Computed values

Task: estimate the GGA-PBE result for ordered Cd0.5Zn0.5S in P-4m2, tetragonal.
Answer: reciprocal of the direction-averaged inverse hole effective mass 0.327 m_0

Task: estimate the GGA-PBEsol result for zincblende aluminum arsenide (+2% biaxial strain in the (111) plane).
Answer: reciprocal of the direction-averaged inverse hole effective mass 0.218 m_0, elastic strain energy 8.614 meV atom⁻¹ and average in-plane normal stress (+ tensile, − compressive) 2.969 GPa

Experimentally, ZnSe (zincblende, F-43m) at ambient pressure has a hole mass of 0.6 m_e (300 K).
Q: What does GGA-PBE give for 2H-zinc(II) selenide (at 0.5 GPa)?
A: The reciprocal of the direction-averaged inverse hole effective mass is 0.263 m_0.

Measurements on unstrained SiC (3C, F-43m) find a hole mass of 0.45 m_e.
Task: estimate the GFN1-xTB (tight binding) result for 3C-silicon carbide (+1% biaxial strain in the (001) plane).
Answer: reciprocal of the direction-averaged inverse hole effective mass 0.733 m_0, elastic strain energy 2.432 meV atom⁻¹ and average in-plane normal stress (+ tensile, − compressive) 3.415 GPa